First-principles data

LuB2C2 [P4/mbm], electrons by HSE06+SOC -> Seebeck coefficient S at T = 600 K and doping concentration 1e+18 cm⁻³ -8 uV/K, Seebeck coefficient S at T = 600 K and doping concentration 1e+19 cm⁻³ -8 uV/K, Seebeck coefficient S at T = 600 K and doping concentration 1e+20 cm⁻³ -8 uV/K, Seebeck coefficient S at T = 600 K and doping concentration 1e+21 cm⁻³ -7 uV/K
Mg2MnAl3S8 [R-3m], absolute temperature 300 K by r²SCAN -> frequency below which phonons contribute 50% of κL in 100 nm grains 81 cm^-1, frequency below which phonons contribute 90% of κL in 100 nm grains 227 cm^-1